DFT results

When K4CuCl5 (C2/m) is calculated with DFT-HSE06, the computed energy band gap is 4.8 eV.

We ran DFT-r2SCAN on Ti4Nb2WSb (I4/mmm) and found that its heat of formation is -0.1 eV/atom.

We ran DFT-r2SCAN on VMoC (P31m) and found that its bulk modulus B_0 is 288 GPa.

We ran HSE06, as a correction to r2SCAN+rVV10 on the (001) facet of Bi2ZnTiMoO9 (C2) and found that its E_vac − E_VBM (HSE06) is 7.89 eV and its EA (HSE06, most stable surface) is 4.73 eV.